DFT results

Within r2SCAN+U, URbCsCl₆ (space group No. 163) is found to have a volume of 38.1 Å³ per atom. AuYLa₂ (space group No. 44) was studied in r2SCAN, where its computed band gap equals 0.00 eV. C₆H₄Ag₂AsNO₆ (space group No. 4) was studied in r2SCAN+rVV10, where its electron effective mass equals 7.50 electron masses. ordered Cs₀.₈Rb₀.₂H (space group No. 166) was studied in HSE06, where its computed band gap equals 3.28 eV. Within r2SCAN, Pr2(I2O6)(IO3)4 (space group P21/c) is found to have a mean Bader basin volume (Pr) of 16.7 Å³, a mean Bader basin volume (I) of 16.5 Å³ and a mean Bader basin volume (O) of 15.3 Å³. Within r2SCAN, Ba2ZnSn (space group P21/m) is found to have an electrons per atom (filled shells, Sn 5p) of 4.3 and a band centre from the Fermi level (filled shells, Sn 5p) of -1.38 eV. Within r2SCAN, W₆NbTa₅ (space group No. 71) is found to have a states at the Fermi level of 0.75 per eV per atom. TaZnGa2 (space group P4/mmm) was studied in r2SCAN, where its absorption of a small sphere in water (400 to 700 nm) equals 17 μm²/μm³ and its absorption of a small sphere in water (700 to 1350 nm) equals 5.1 μm²/μm³. Within r2SCAN, Sc₄AuSe₃ (space group No. 13) is found to have a nearest neighbours (Au–Sc) of 2.72 Å and a nearest neighbours (Sc–Se) of 2.73 Å. Ag2Zn2F7 (space group Fd-3m) was studied in r2SCAN, where its mean Bader basin volume (Ag) equals 16.5 Å³, its mean Bader basin volume (Zn) equals 8.5 Å³ and its mean Bader basin volume (F) equals 12.8 Å³. Within r2SCAN, IrW₅Ta₆ (space group No. 71) is found to have a shear modulus of 114 GPa, a Young's modulus of 298 GPa, a Poisson ratio of 0.31, a density of 18.3 g/cm³, a hydrostatic bulk modulus of 267 GPa and a universal anisotropy index of 0.07. RaThAs2 (space group R-3m) was studied in r2SCAN+rVV10 shifted to the HSE06 gap, where its refractive index at 589 nm (across c) equals 3.45 and its refractive index at 589 nm (along c) equals 3.18. Within r2SCAN, AlCu₅Pt₄ (space group No. 2) is found to have a states at the Fermi level of 0.34 per eV per atom. SnPb₂CaS₄ (space group No. 10) was studied in r2SCAN + spin-orbit coupling, where its r2SCAN gap with the coupling equals 0.00 eV. AuKCs₂F₆ (space group No. 225) was studied in HSE06, where its computed band gap equals 3.09 eV. Ga₃AgY₂ (space group No. 156) was studied in r2SCAN, where its states at the Fermi level equals 0.21 per eV per atom.